{"compound": "CsCl-type IrGa", "space_group": "Pm-3m", "method": "r²SCAN", "colour parameter L*": 74, "CIELAB red-green coordinate a*": 2, "CIELAB b*": 1, "metric chroma C*_ab": 2}
{"compound": "tetragonal Mg4CuZn", "space_group": "I422, No. 97", "method": "r²SCAN", "colour parameter L*": 93, "CIELAB red-green coordinate a*": 0.00, "CIELAB b*": 2, "metric chroma C*_ab": 2}
{"compound": "hexagonal MnPtAl", "space_group": "P63/mmc, No. 194", "method": "r²SCAN", "colour parameter L*": 79, "CIELAB red-green coordinate a*": 0.00, "CIELAB b*": 6, "metric chroma C*_ab": 6}
{"compound": "orthorhombic Er2Al", "space_group": "Pnma, No. 62", "method": "r²SCAN", "colour parameter L*": 78, "CIELAB red-green coordinate a*": -2, "CIELAB b*": 3, "metric chroma C*_ab": 4}
{"compound": "NbRhGe", "space_group": "P-6m2", "method": "r²SCAN", "colour parameter L*": 81, "CIELAB red-green coordinate a*": -6, "CIELAB b*": -1, "metric chroma C*_ab": 6}
{"compound": "orthorhombic ZrCuGaAl", "space_group": "Pmmm, No. 47", "method": "r²SCAN", "colour parameter L*": 73, "CIELAB red-green coordinate a*": 1, "CIELAB b*": -5, "metric chroma C*_ab": 5}
{"compound": "ScIn2Al", "space_group": "P4/mmm", "method": "r²SCAN", "colour parameter L*": 87, "CIELAB red-green coordinate a*": -2, "CIELAB b*": 5, "metric chroma C*_ab": 6}
{"compound": "tetragonal LaAu2GaAl", "space_group": "I-4m2, No. 119", "method": "r²SCAN", "colour parameter L*": 80, "CIELAB red-green coordinate a*": 0.00, "CIELAB b*": 7, "metric chroma C*_ab": 7}
{"compound": "orthorhombic Ti2RhPt5", "space_group": "Pbam, No. 55", "method": "r²SCAN", "colour parameter L*": 83, "CIELAB red-green coordinate a*": 1, "CIELAB b*": -5, "metric chroma C*_ab": 5}
{"compound": "Sc3Pd2Al7", "space_group": "R-3m", "method": "r²SCAN", "colour parameter L*": 77, "CIELAB red-green coordinate a*": 0.00, "CIELAB b*": 0.00, "metric chroma C*_ab": 1}
{"compound": "tetragonal Ni4Rh3", "space_group": "I4/mmm, No. 139", "method": "r²SCAN", "colour parameter L*": 87, "CIELAB red-green coordinate a*": 3, "CIELAB b*": -1, "metric chroma C*_ab": 3}
{"compound": "orthorhombic Hf2PdPt", "space_group": "Amm2, No. 38", "method": "r²SCAN", "colour parameter L*": 77, "CIELAB red-green coordinate a*": 1, "CIELAB b*": 6, "metric chroma C*_ab": 6}
{"compound": "cubic Sr2Pd21As6", "space_group": "Fm-3m, No. 225", "method": "r²SCAN", "colour parameter L*": 78, "CIELAB red-green coordinate a*": 1, "CIELAB b*": 8, "metric chroma C*_ab": 8}
{"compound": "monoclinic PdAu2Ge4", "space_group": "P2/m, No. 10", "method": "r²SCAN", "colour parameter L*": 85, "CIELAB red-green coordinate a*": -1, "CIELAB b*": 3, "metric chroma C*_ab": 4}
{"compound": "hexagonal Ba2Au2SbAs", "space_group": "P-6m2, No. 187", "method": "r²SCAN+rVV10", "colour parameter L*": 74, "CIELAB red-green coordinate a*": -3, "CIELAB b*": 9, "metric chroma C*_ab": 9}
{"compound": "tetragonal Ca2IrAgC", "space_group": "P4/mmm, No. 123", "method": "r²SCAN", "colour parameter L*": 69, "CIELAB red-green coordinate a*": -1, "CIELAB b*": -2, "metric chroma C*_ab": 2}